Compound & Case & Functional & Remark & Result \\
\hline
gaseous Hf(OMe) & name: methoxohafnium & ωB97M-V//ωB97X-D3(BJ) & spin-contaminated & energy change of the cation on relaxation from the neutral geometry -0.17 eV \\
gaseous InH(OH) & name: hydrido(hydroxo)indium & ωB97M-V//ωB97X-D3(BJ) & - & energy change of the cation on relaxation from the neutral geometry -1.04 eV; energy of the relaxed anion relative to the anion at the neutral geometry -0.39 eV \\
gaseous SiMe(NMe2)3 & name: tris(dimethylamino)(methyl)silane & ωB97M-V//ωB97X-D3(BJ) & - & energy change of the cation on relaxation from the neutral geometry -0.68 eV \\
gaseous WCl5(PMe3) & name: pentachloro(trimethylphosphine)tungsten & ωB97M-V//ωB97X-D3(BJ) & - & energy change of the cation on relaxation from the neutral geometry -0.22 eV; energy of the relaxed anion relative to the anion at the neutral geometry -0.35 eV \\